Computed values

Calculations on an O atom (bonded to 1 In and 3 Ga; to 1 In and 2 Ga without the defect; 2.83 Å from the defect) at an O vacancy holding one H (charge +1; as H on metal; the missing O was bonded to 1 In and 2 Ga; nearest metals Ga at 1.8 Å, Ga at 2.0 Å, In at 2.5 Å, In at 3.2 Å and Zn at 3.2 Å) in a-InGaZnO$_{4}$ model prepared by cooling at 270 K/ps with r2SCAN meta-GGA (remark: such values missed their lab check; a learned potential made the glass; includes a lasting rearrangement of the glass; the sign means little, as η is near 1) yield a ¹⁷O NMR quadrupolar coupling parameter C_Q of 3.93 MHz and a η (EFG) of 0.98.